First-principles data

Calculations on the complex formed by Ca at the Al position and Zn at the Al position (Ca_Al–Zn_Al) in aluminum nitride (AlN) (charge +1, spin 3/2, about Cs symmetry, nucleus: Al with 4 N at 1.86 to 1.90 Å, 1.9 Å from the atom with the most spin, mean of 2 alike, the higher in isotropic coupling's size of 2 such) with r²SCAN on HSE06 geometries (remark: a state with opposed spins is lower; the ground state is unsure; the isotropic part lacks core polarization) yield an isotropic ²⁷Al HFCC of -8.59 MHz and a ²⁷Al dipolar hyperfine coupling b (A∥ = a_iso + 2b) of 0.21 MHz. With r²SCAN on HSE06 geometries, we obtain for Li at the Al position (Li_Al) in alpha-alumina (charge -1, spin 1/2, about C1 symmetry, nucleus: Al with 6 O at 1.86 to 2.01 Å, 2.01 Å from the atom with the most spin) (remark: the isotropic part lacks core polarization) an isotropic ²⁷Al HFCC of -10.6 MHz and a ²⁷Al dipolar hyperfine coupling b (A∥ = a_iso + 2b) of 0.66 MHz.